Calculated properties

crystal & space group & theory & result \\
\hline
Ca$_2$PO$_3$N & Pnma, #62 & r²SCAN & m*$_h$,b 0.83 m_0; effective mass of holes in the c direction 1.1 m_0; hole effective mass along a 11 m_0 \\
Y$_2$ReO$_5$ & I4/m, #87 & HSE & calculated bandgap 2.02 eV \\
LaRh$_2$SnP & P4/nmm, #129 & HSE & calculated band-gap energy (incl. SOC) 0.00 eV \\
Y$_3$Pd$_{12}$Al & P4/mmm, #123 & r²SCAN & maximum ρλ over the transport axes 23.9 ×10⁻¹⁶ Ω m² \\
ordered Ba$_{0.75}$Sr$_{0.25}$Mg$_2$ & P3m1, #156 & r²SCAN & reflectivity at 450 nm 58 %; reflectivity at 550 nm 58 %; reflectivity at 633 nm 70 %; reflectivity at 650 nm 72 % \\
Mn$_3$Cr$_3$Te$_8$ & R$\bar{3}$m, #166 & r²SCAN+rVV10 & Drude plasma energy ħΩ_p 1.59 eV; root-mean-square Fermi velocity 3.57 ×10⁵ m/s; interconnect figure of merit ρλ 75.1 ×10⁻¹⁶ Ω m²; smallest intraband plasma frequency 1.09 eV; maximum plasma frequency 1.79 eV; ρλ product along the best axis 61.1 ×10⁻¹⁶ Ω m² \\
Rb$_3$Ho(AsO$_4$)$_2$ & P$\bar{3}$m1, #164 & r²SCAN & average volume per atom 17.2 Å3/atom \\
C$_{14}$H$_8$N$_2$O$_4$ & Pc, #7 & HSE & calculated bandgap 3.75 eV \\
TiPt9Ga2 & P4/mmm & r²SCAN & partial DOS of Ti 3d states at E$_F$ per eV and Ti atom 0.20; partial DOS of Pt 5d states at E$_F$ per eV and Pt atom 0.68; partial DOS of Ga 4s states at E$_F$ per eV and Ga atom 0.045; partial DOS of Ga 4p states at E$_F$ per eV and Ga atom 0.10 \\
YTi$_3$Bi$_4$ & Fmmm, #69 & r²SCAN & Fermi-level density of states g(E$_F$) in the presence of SOC 0.42 per eV per atom \\
Au$_{10}$Zn$_2$Bi & Fmmm, #69 & r²SCAN & partial DOS of Au 5d states at E$_F$ per eV and Au atom 0.085; partial DOS of Zn 3d states at E$_F$ per eV and Zn atom 0.006; partial DOS of Bi 6s states at E$_F$ per eV and Bi atom 0.008; partial DOS of Bi 6p states at E$_F$ per eV and Bi atom 0.99 \\
LaC$_2$IO$_6$ & C2/c, #15 & r²SCAN shifted to the HSE06 gap & b-axis refractive index at 589 nm 1.75; n (λ = 589 nm, E at 17° to a) 1.77; index of refraction at 589 nm for light polarized 51° from the c-axis 2.11 \\